When the gas-phase dissociative electron attachment e⁻ + SiO(OH) → Si(OH)⁻ + O is calculated with r2SCAN-D4//ωB97X-D3(BJ) (remark: not checked against measurements), the 0 K thermochemical limit for the reaction is 5.33 eV.
We ran CCSD(T)//ωB97X-D3(BJ) on the gas-phase dissociative ionization e⁻ + IrMeCl → IrMe⁺ + Cl + 2 e⁻ (remark: not checked against measurements; a ground state's spin is unsure) and found that its 0 K thermochemical limit for the reaction is 11.60 eV.
We ran PBE0-D3(BJ)//ωB97X-D3(BJ) on the gas-phase electron-impact dissociative ionization V(SiH3)3 + e⁻ → SiH3⁺ + V(SiH3)2 + 2e⁻ (remark: not checked against measurements) and found that its 0 K thermochemical limit for the reaction is 9.75 eV.
When the gas-phase dissociative electron attachment e⁻ + BMeF2 → BMeF⁻ + F is calculated with CCSD(T)//ωB97X-D3(BJ) (remark: not checked against measurements), the 0 K thermochemical limit for the reaction is 6.99 eV.
When the gas-phase dissociative electron attachment e⁻ + TeMe(NHMe) → Te(NHMe) + CH3⁻ is calculated with B2GP-PLYP-D3(BJ)//ωB97X-D3(BJ) (remark: not checked against measurements), the 0 K thermochemical limit for the reaction is 2.10 eV.
When the gas-phase ion-pair formation e⁻ + AlCl(SMe) → AlCl⁺ + SMe⁻ + e⁻ is calculated with r2SCAN-D4//ωB97X-D3(BJ) (remark: not checked against measurements), the 0 K thermochemical limit for the reaction is 9.31 eV.
We ran B2GP-PLYP-D3(BJ)//ωB97X-D3(BJ) on the reaction SeCl4(g) + e⁻ → SeCl3⁻(g) + Cl(g) (remark: not checked against measurements) and found that its 0 K thermochemical limit for the reaction is -2.13 eV.
When the gas-phase dissociative electron attachment e⁻ + AsH2(iPr) → AsH(iPr)⁻ + H is calculated with B2GP-PLYP-D3(BJ)//ωB97X-D3(BJ) (remark: not checked against measurements), the 0 K thermochemical limit for the reaction is 2.02 eV.
When the dissociation of an isolated CoCl(CO) molecule into Co(CO) and Cl⁻ upon capture of a free electron is calculated with r2SCAN-D4//ωB97X-D3(BJ) (remark: not checked against measurements), the 0 K thermochemical limit for the reaction is 1.12 eV.
We ran B2GP-PLYP-D3(BJ)//ωB97X-D3(BJ) on the gas-phase dissociative electron attachment e⁻ + AuF2 → AuF + F⁻ (remark: not checked against measurements; includes a large, rough spin-orbit shift; an electronic state is unsure) and found that its 0 K thermochemical limit for the reaction is -0.44 eV.
We ran B2GP-PLYP-D3(BJ)//ωB97X-D3(BJ) on the gas-phase electron-impact dissociative ionization CF3OCHF2 + e⁻ → CF3⁺ + CHF2O + 2e⁻ (parent molecule: difluoromethyl trifluoromethyl ether) (remark: this method's mean absolute error is over its lab check's limit) and found that its 0 K thermochemical limit for the reaction is 13.42 eV.
We ran r2SCAN-D4//ωB97X-D3(BJ) on the gas-phase ion-pair formation e⁻ + PS2 → PS⁺ + S⁻ + e⁻ (remark: not checked against measurements) and found that its 0 K thermochemical limit for the reaction is 9.50 eV.
We ran CCSD(T)//ωB97X-D3(BJ) on the gas-phase dissociative ionization e⁻ + Ir(NMe2) → Ir⁺ + NMe2 + 2 e⁻ (remark: not checked against measurements; a large triples correction; a ground state's spin is unsure) and found that its 0 K thermochemical limit for the reaction is 11.56 eV.
We ran B2GP-PLYP-D3(BJ)//ωB97X-D3(BJ) on the process e⁻ + C2F3Cl → CFCl⁻ + CF2 (DEA, gas phase) (parent molecule: chlorotrifluoroethylene) (remark: not checked against measurements) and found that its 0 K thermochemical limit for the reaction is 2.52 eV.
We ran ωB97M-V//ωB97X-D3(BJ) on the gas-phase ion-pair formation e⁻ + Si(OH)2(OEt)2 → Si(OH)2(OEt)⁺ + OEt⁻ + e⁻ (remark: not checked against measurements) and found that its 0 K thermochemical limit for the reaction is 10.01 eV.
We ran r2SCAN-D4//ωB97X-D3(BJ) on the reaction ZnBrI(g) + e⁻ → ZnBr⁻(g) + I(g) (remark: not checked against measurements) and found that its 0 K thermochemical limit for the reaction is 1.08 eV.